At the r2SCANh level, As2 Ba2 Cd1 in Cmc2_1 shows a theoretical smallest valence-to-conduction band separation at the same k-point of 1.18 eV and a D_calc of 5.44 g/cc. According to HSEsol, Ca1 Cl4 Ge2 in P-3m1 has a net magnetic moment μ of 0.0 μ_B/atom. At the r2SCAN+rVV10 level, Cl1 F5 Ti2 in Amm2 shows a D_calc of 2.83 g/cc, a signed distance to the hull of all other phases (positive above) of 41 meV per atom and a cohesive energy of the solid of 5.30 eV/atom. At the r2SCAN meta-GGA level, Ag4 O7 P2 in C2 shows a heat of formation of -1.4 eV/atom. When Ag4 O7 P2 (phase not stated) is measured, the formation enthalpy is -1.51 eV/atom (298 K).